Computed values

| compound | symmetry | system | functional | remark | result |
|---|---|---|---|---|---|
| monoclinic Ir2Sb3N | P2_1 | - | BLYP | doubtful: it includes the strain energy of another functional's geometry | formation energy 0.27 eV/atom |
| orthorhombic Al3PAs2 | Immm | - | MACE-MPA-0 (machine-learned potential) | - | formation energy -0.26 eV/atom |
| tetragonal Rh5GaP | P4/mmm | - | optB88-vdW | - | volume 14.3 Å³/atom |
| monoclinic AlGa3Te3Se | Cm | (001)-plane biaxial strain: +0.5% | HSE06+D3 | - | calculated band gap 1.39 eV |
| monoclinic CsIn5S8 | C2/m | - | DFT-r2SCAN | - | lattice constant a 19.19 Å; lattice constant b 3.891 Å; lattice constant c 9.390 Å; density 4.673 g/cm³; mean distance to the nearest neighbour 2.611 Å; β of the conventional cell 102.4 ° |
| orthorhombic MoTiSe4 | Cmmm | - | r²SCAN+rVV10 | - | density of states within about 0.2 eV of the Fermi level 0.757 states/eV per atom |
| hexagonal CsRbPdGe2 | P-6m2 | - | OFR2 | - | formation energy -0.07 eV/atom |
| In3Ga3N3PAs2 | P1 | - | SevenNet-l3i5 (machine-learned potential) | - | volume 18.9 Å³/atom |